DFT results

| Crystal | Space group | System | Functional | Remark | Ordinary RH at 295 K (H ∥ a, low-field limit, negative if electron-like) [×10⁻¹⁰ m³/C] | Normal Hall coefficient at 295 K in a weak magnetic field parallel to c (negative for n-type conduction) [×10⁻¹⁰ m³/C] | Ordinary Hall effect (OHE) coefficient averaged over orientations at 295 K (weak field, negative for electrons) [×10⁻¹⁰ m³/C] |
|---|---|---|---|---|---|---|---|
| intermetallic KIn₄ | I4/mmm | r²SCAN geometry | HSE06 + Boltzmann transport with a constant relaxation time | the same calculation in r2SCAN missed its lab check on Hall coefficients for a constant mean free path; the mean Hall coefficient's sign depends on the scattering that is assumed; so anisotropic that a polycrystal's value can lie far from the mean | -2.01 | 1.88 | -0.714 |